[r²SCAN] Y2PtAuAl4 (Amm2): electron occupation of the 4d subshell per yttrium atom = 2.2, EF-referenced center of mass of the occupied Y 4d partial DOS = -2.57 eV, electron occupation of the 5d subshell per platinum atom = 9.0, EF-referenced center of mass of the occupied Pt 5d partial DOS = -4.17 eV, electron occupation of the 5d subshell per gold atom = 9.5, EF-referenced center of mass of the occupied Au 5d partial DOS = -6.03 eV
[r²SCAN] TbPtGe (Pnma): electron occupation of the 4p subshell per germanium atom = 3.0, EF-referenced center of mass of the occupied Ge 4p partial DOS = -3.26 eV
[r²SCAN] monoclinic K2TiOS2 (C2/c): electron occupation of the 3p subshell per sulfur atom = 5.0, centre of gravity of the occupied S 3p states with respect to the top of the valence band = -1.74 eV
[r2SCAN+rVV10] tetragonal InPS4 (P-42c): electron occupation of the 5s subshell per indium atom = 0.9, centre of gravity of the occupied In 5s states with respect to the top of the valence band = -5.89 eV, electron occupation of the 5p subshell per indium atom = 1.5, electron occupation of the 3p subshell per phosphorus atom = 2.8, electron occupation of the 3p subshell per sulfur atom = 4.5, centre of gravity of the occupied S 3p states with respect to the top of the valence band = -2.22 eV
[r2SCAN+rVV10] orthorhombic Ba8Cu3In4N5 (Immm): electron occupation of the 5p subshell per indium atom = 2.2, EF-referenced center of mass of the occupied In 5p partial DOS = -2.23 eV, electron occupation of the 2p subshell per nitrogen atom = 4.6, EF-referenced center of mass of the occupied N 2p partial DOS = -2.43 eV
[r2SCAN+rVV10] monoclinic IrHBr4 (C2/c): electron occupation of the 5d subshell per iridium atom = 7.6, centre of gravity of the occupied Ir 5d states with respect to the top of the valence band = -2.30 eV, electron occupation of the 1s subshell per hydrogen atom = 0.6, centre of gravity of the occupied H 1s states with respect to the top of the valence band = -6.21 eV, electron occupation of the 4p subshell per bromine atom = 5.2, centre of gravity of the occupied Br 4p states with respect to the top of the valence band = -3.09 eV
[r²SCAN] monoclinic ScTiW2C3 (Cm): electron occupation of the 3d subshell per scandium atom = 1.9, EF-referenced center of mass of the occupied Sc 3d partial DOS = -3.22 eV, electron occupation of the 3d subshell per titanium atom = 2.8, EF-referenced center of mass of the occupied Ti 3d partial DOS = -3.10 eV, electron occupation of the 5d subshell per tungsten atom = 4.8, EF-referenced center of mass of the occupied W 5d partial DOS = -3.72 eV
[r2SCAN+rVV10] monoclinic Cs2Sr2NpS6 (C2/m): electron occupation of the 5p subshell per cesium atom = 6.0, centre of gravity of the occupied Cs 5p states with respect to the top of the valence band = -7.72 eV, electron occupation of the 6d subshell per neptunium atom = 2.8, electron occupation of the 5f subshell per neptunium atom = 3.9, centre of gravity of the occupied Np 5f states with respect to the top of the valence band = -0.90 eV, electron occupation of the 3p subshell per sulfur atom = 4.9
[r²SCAN] CePd3In2 (Pnma): electron occupation of the 5s subshell per indium atom = 1.1, EF-referenced center of mass of the occupied In 5s partial DOS = -6.07 eV, electron occupation of the 5p subshell per indium atom = 2.0, EF-referenced center of mass of the occupied In 5p partial DOS = -2.95 eV
[r2SCAN+rVV10] triclinic C14H18ClN3O4 (P-1): electron occupation of the 2p subshell per nitrogen atom = 3.3, centre of gravity of the occupied N 2p states with respect to the top of the valence band = -5.66 eV, electron occupation of the 3p subshell per chlorine atom = 5.7, centre of gravity of the occupied Cl 3p states with respect to the top of the valence band = -1.03 eV
[r²SCAN] monoclinic NbCuGa (P21/m): electron occupation of the 4d subshell per niobium atom = 4.3, EF-referenced center of mass of the occupied Nb 4d partial DOS = -2.01 eV, electron occupation of the 3d subshell per copper atom = 9.7, EF-referenced center of mass of the occupied Cu 3d partial DOS = -3.28 eV, electron occupation of the 4s subshell per gallium atom = 1.1, EF-referenced center of mass of the occupied Ga 4s partial DOS = -7.10 eV
[r²SCAN] orthorhombic Mg3Ti2O7 (Cmc21): electron occupation of the 3d subshell per titanium atom = 2.0, centre of gravity of the occupied Ti 3d states with respect to the top of the valence band = -3.09 eV, electron occupation of the 2p subshell per oxygen atom = 5.2, centre of gravity of the occupied O 2p states with respect to the top of the valence band = -2.04 eV
[r²SCAN] tetragonal LaNiP (I41md): electron occupation of the 5d subshell per lanthanum atom = 2.2, electron occupation of the 4f subshell per lanthanum atom = 0.2, EF-referenced center of mass of the occupied La 4f partial DOS = -1.96 eV, electron occupation of the 3d subshell per nickel atom = 8.9, EF-referenced center of mass of the occupied Ni 3d partial DOS = -1.92 eV, electron occupation of the 3p subshell per phosphorus atom = 3.9
[r²SCAN] Sr2Au6GaSi (R-3m): electron occupation of the 3p subshell per silicon atom = 3.4, EF-referenced center of mass of the occupied Si 3p partial DOS = -4.44 eV
[r²SCAN] tetragonal ScHf2Pt2 (P4/mbm): electron occupation of the 3d subshell per scandium atom = 1.7, EF-referenced center of mass of the occupied Sc 3d partial DOS = -1.62 eV, electron occupation of the 5d subshell per hafnium atom = 3.0, EF-referenced center of mass of the occupied Hf 5d partial DOS = -2.61 eV, electron occupation of the 5d subshell per platinum atom = 8.8, EF-referenced center of mass of the occupied Pt 5d partial DOS = -4.09 eV
[r²SCAN] tetragonal Fe2RhCu (I4/mmm): electron occupation of the 3d subshell per iron atom = 6.6, EF-referenced center of mass of the occupied Fe 3d partial DOS = -3.10 eV, electron occupation of the 4d subshell per rhodium atom = 8.5, EF-referenced center of mass of the occupied Rh 4d partial DOS = -2.96 eV, electron occupation of the 3d subshell per copper atom = 9.7, EF-referenced center of mass of the occupied Cu 3d partial DOS = -3.30 eV
[r²SCAN] monoclinic CeUO5 (C2/c): electron occupation of the 5f subshell per uranium atom = 2.4, centre of gravity of the occupied U 5f states with respect to the top of the valence band = -1.95 eV, electron occupation of the 2p subshell per oxygen atom = 4.5, centre of gravity of the occupied O 2p states with respect to the top of the valence band = -2.10 eV
[r²SCAN] hexagonal MgAs2O6 (P63/mcm): electron occupation of the 4s subshell per arsenic atom = 0.7, centre of gravity of the occupied As 4s states with respect to the top of the valence band = -9.51 eV, electron occupation of the 4p subshell per arsenic atom = 1.2, centre of gravity of the occupied As 4p states with respect to the top of the valence band = -5.45 eV, electron occupation of the 2p subshell per oxygen atom = 5.0, centre of gravity of the occupied O 2p states with respect to the top of the valence band = -2.72 eV
[r²SCAN] Ti2TaB6 (P6/mmm): electron occupation of the 3d subshell per titanium atom = 2.9, EF-referenced center of mass of the occupied Ti 3d partial DOS = -3.61 eV, electron occupation of the 5d subshell per tantalum atom = 3.9, EF-referenced center of mass of the occupied Ta 5d partial DOS = -4.84 eV, electron occupation of the 2p subshell per boron atom = 2.6, EF-referenced center of mass of the occupied B 2p partial DOS = -5.96 eV
[r²SCAN] tetragonal Ti9Zn2Ga (P4/mmm): electron occupation of the 4p subshell per gallium atom = 2.8, EF-referenced center of mass of the occupied Ga 4p partial DOS = -2.56 eV
[r²SCAN] trigonal SrAs2O6 (P-31m): electron occupation of the 4s subshell per arsenic atom = 0.7, centre of gravity of the occupied As 4s states with respect to the top of the valence band = -9.00 eV, electron occupation of the 4p subshell per arsenic atom = 1.2, centre of gravity of the occupied As 4p states with respect to the top of the valence band = -4.86 eV, electron occupation of the 2p subshell per oxygen atom = 5.0, centre of gravity of the occupied O 2p states with respect to the top of the valence band = -2.07 eV
[r2SCAN+rVV10] monoclinic Rb2PbSnCl6 (P21/c): electron occupation of the 4p subshell per rubidium atom = 6.0, centre of gravity of the occupied Rb 4p states with respect to the top of the valence band = -10.55 eV, electron occupation of the 6s subshell per lead atom = 2.0, centre of gravity of the occupied Pb 6s states with respect to the top of the valence band = -7.25 eV, electron occupation of the 6p subshell per lead atom = 1.3, electron occupation of the 5s subshell per tin atom = 1.9
[r²SCAN] RbPuP2S7 (P21/c): electron occupation of the 3p subshell per sulfur atom = 4.5, centre of gravity of the occupied S 3p states with respect to the top of the valence band = -3.07 eV
[r2SCAN+rVV10] K3Nd3P4S16 (C2/c): electron occupation of the 3p subshell per potassium atom = 6.0, centre of gravity of the occupied K 3p states with respect to the top of the valence band = -12.57 eV, electron occupation of the 5d subshell per neodymium atom = 1.8, electron occupation of the 3p subshell per phosphorus atom = 2.8, electron occupation of the 3p subshell per sulfur atom = 4.6, centre of gravity of the occupied S 3p states with respect to the top of the valence band = -2.07 eV